Calculated properties

| crystal | symmetry | method | remark | highest Γ-point phonon frequency [cm^-1] |
|---|---|---|---|---|
| Al5InP3As3 | Cm | MACE-MPA-0 (machine-learned potential) | without LO-TO splitting | 390 |
| BiIn2SbTe6 | Cm | PET-MAD-S 1.6+D3(BJ) (machine-learned potential) | without LO-TO splitting | 173 |
| ZrSnS4 | Imma | PET-OMAD-S (machine-learned potential) | without LO-TO splitting | 328 |
| ordered LiTa0.5Nb0.5O3 | R-3 | MACE-MPA-0+D3(BJ) (machine-learned potential) | without LO-TO splitting | 899 |
| IrNiCuAl3 | P4mm | SevenNet-0 (machine-learned potential) | doubtful: it relaxed to a cell whose proportions differ from the given one's by over 8%; without LO-TO splitting | 337 |
| SnGeSeTe | R3m | PBEsol | without LO-TO splitting | 164 |
| HgZnSeTe | R3m | PBEsol | without LO-TO splitting | 207 |
| TiVMnFe | P4mm | SevenNet-l3i5 (machine-learned potential) | without LO-TO splitting | 322 |